Calculated properties

According to vdW-DF-cx, cubic CuGaCr₄S₈ (copper gallium chromium sulfide) [F-43m] (remark: doubtful) has a density of states within about 0.4 eV of the Fermi energy of 0.122 states/eV per atom and a spin polarisation of the electronic states near the Fermi level of 39.10 %.
According to LDA+U, triclinic HfZrSi₂N₄O₂ [P1] (cell parameters taken from HfGeSi₂N₄O₂) has a calculated smallest valence-to-conduction band gap at the same k-point of 2.922 eV.